DFT results

r2SCAN meta-GGA predicts that RuCoAl$_{2}$ (P4/mmm) (applied [110]–[001] shear of +4.5%) has an avg. NN distance r$_{NN}$ of 2.452 Å, a shortest Co–neighbor distance in the first coordination shell of 2.436 Å and a first-shell Co bond distance (max.) of 2.558 Å.
DFT-LDA gives cinnabar-type CdTe (P3221) a calculated electronic band gap of 0.54 eV. Experimentally, CdTe (zincblende, F-43m) has a band gap of 1.56 eV (300 K).